We ran revTPSS on D022 TaPd3 (space group I4/mmm) and found that its computed electronic band gap is 0.00 eV.
We ran LDA+SOC on TiSnS$_2$Te$_2$ (space group P3m1, no. 156) (using the ZrSnS$_2$Te$_2$ cell parameters) and found that its computed electronic band gap is 0.00 eV.
When Mg$_2$CdZnSe$_4$ (space group Cm, no. 8) is calculated with GW (G0W0 from HSE06), the computed electronic band gap is 3.20 eV.
We ran DFT-HSE06 on CaMg$_5$Se$_6$ (space group C2/m, no. 12) (under 4 GPa pressure) and found that its computed electronic band gap is 3.15 eV.
We ran DFT-HSE06 on CsAlSbH (space group R3m, no. 160) (using the RbAlSbH cell parameters) and found that its computed electronic band gap is 2.45 eV.
When TlSbF$_6$ (space group R$\bar{3}$m, no. 166) is calculated with DFT (LDA), the computed electronic band gap is 4.23 eV.
When MgZr$_2$Zn (space group P4mm, no. 99) is calculated with HSEsol+SOC, the computed electronic band gap is 0.00 eV.
We ran r2SCAN+SOC on Ca$_2$CuS$_3$ (space group Immm, no. 71) and found that its computed electronic band gap is 0.00 eV.